Calculated properties

At the LDA level, MnCu5As in P4/mmm shows a net moment of 0.57 μB per atom.
At the r²SCAN level, Nb2 Pd1 Se4 in C2/m, No. 12 (in the unit cell of Nb$_{2}$PdTe$_{4}$) (remark: doubtful: a control may not isolate what it is meant to, or may not be quite as described) shows a density of states within about 0.2 eV of the Fermi level of 0.271 states/eV per atom.
According to TPSS, Cs2SnO2 in P-1 (remark: doubtful: it includes the strain energy of another functional's geometry) has an energy of formation of -1.40 eV per atom.
According to r²SCAN, Co2 Cu3 Ti5 in P3m1, No. 156 has an energy of formation of 0.15 eV per atom.
According to GGA-PBEsol, Cu4MnTe4 in I-42m has a density of states within about 0.2 eV of the Fermi level of 0.399 states/eV per atom, a spin polarisation near the Fermi level of 42.91 %, a shear modulus (Hill average) of 21.72 GPa, a Young's modulus (Hill average) of 58.38 GPa, an elastic constant C11 of 78.70 GPa and an elastic constant C12 of 52.13 GPa.
According to mBEEF, La2Pd4GeSb3 in P-4m2 has a calculated band gap of 0.00 eV.
According to r²SCAN, YCuAl4Ge2 in R-3m has an elastic constant C33 of 171.8 GPa, an elastic constant C44 of 63.15 GPa, a Poisson's ratio (Hill average) of 0.217, a longitudinal speed of sound in a polycrystal of 6.220 km/s, a transverse speed of sound in a polycrystal of 3.739 km/s and an elastic Debye temperature of 463.4 K.
At the HSE level, ordered Sc$_{3}$Te$_{0.5}$Se$_{0.5}$ in Amm2, No. 38 (biaxially strained by +2% in the (001) plane) shows a volume of 23.1 Å³ per atom.
At the r²SCAN level, CoIn2TiO6 in R3 (remark: doubtful) shows a hole mass (harmonic mean over directions) of 4.398 m_e.
At the PET-MAD-S 1.6 (machine-learned potential) level, Ag5Si in Amm2 shows a volume of 16.9 Å³ per atom.
At the GGA-PBEsol level, Cd1 Ir7 in Fm$\bar{3}$m, No. 225 (in the unit cell of Ir$_{7}$Ga) shows a shear modulus (Hill average) of 194.5 GPa, a Young's modulus (Hill average) of 500.6 GPa, an elastic constant C11 of 567.5 GPa, an elastic constant C12 of 302.9 GPa, an elastic constant C44 of 251.9 GPa and a Poisson's ratio (Hill average) of 0.287.
In the lab, unstrained NiPt (disordered, Fm-3m) shows a saturation moment per atom of 0.25 μB (disordered, vibrating sample magnetometer). At the r2SCAN-L level, L10 NiPt in P4/mmm, No. 123 (biaxially strained by +1.2% in the (100) plane) shows a net moment of 0.55 μB per atom.
According to PET-OMat-S (machine-learned potential), AlGaS2Se in Cm (remark: without LO-TO splitting) has a top optical phonon of 413 cm⁻¹.
According to PBEsol+DMFT, CuFeSb in P4/nmm has a largest lasting moment of a d shell in the paramagnet of 1.623 μB, a largest instantaneous moment of a d shell of 2.214 μB and a mass enhancement of the quasiparticles of 3.671.
According to r2SCAN+rVV10, CsCl-type CoSi has a mean Fermi velocity of 2.542 10⁵ m/s, a spin polarisation near the Fermi level of -66.10 % and a largest spin moment on one atom of 0.940 μB.
According to r2SCAN+rVV10, In1 S1 Sb1 Se2 in P3m1, No. 156 (+0.5% [11$\bar{2}$0] uniaxial strain) has a calculated smallest direct gap of 0.659 eV.
According to HSE, Ba1 Hf1 S4 Sr1 in Cmmm, No. 65 (biaxially strained by +0.5% in the (001) plane) has a calculated smallest direct gap of 1.546 eV, an energy relative to the unstrained cell of 0.445 meV/atom and a mean in-plane stress, positive in tension of 0.528 GPa.
At the PET-OMat-S (machine-learned potential) level, Sn5C4Si3 in P3m1 shows a volume of 18.0 Å³ per atom.
At the rVV10 level, C$_{6}$H$_{2}$Al$_{2}$Cl$_{2}$O$_{4}$ in P$\bar{1}$, No. 2 (remark: doubtful) shows a hole mass (harmonic mean over directions) of 7.787 m_e.
At the MACE-MPA-0 (machine-learned potential) level, RuRh in P-3m1 (+3% uniaxial strain along [11-20], other dimensions held) shows an energy relative to the unstrained cell of 20.41 meV/atom and a uniaxial stress, positive in tension of 14.62 GPa.
At the MACE-MPA-0+D3(BJ) (machine-learned potential) level, BaAl2PbO6 in R-3 shows a volume of 15.1 Å³ per atom.
According to optB88-vdW, ordered Rb$_{0.5}$K$_{0.5}$Cu$_{2}$Cl$_{2}$I in Pm, No. 6 (biaxially strained by +4.5% in the (100) plane) has a calculated band gap of 2.16 eV.
At the GGA-PBEsol level, ScBiO4 in Cmmm (-0.5% biaxial strain in the (010) plane) shows an onset of strong absorption (10 per μm) of 2.253 eV, a reflectance at 589 nm of 21.09 %, a refractive index at 589 nm of 2.621, an extinction coefficient at 589 nm of 0.418, a refractive index at 193 nm of 2.218 and an extinction coefficient at 193 nm of 1.420.
At the r²SCAN level, Cr1 Ir6 W1 in P4/mmm, No. 123 shows a net moment of 0.27 μB per atom.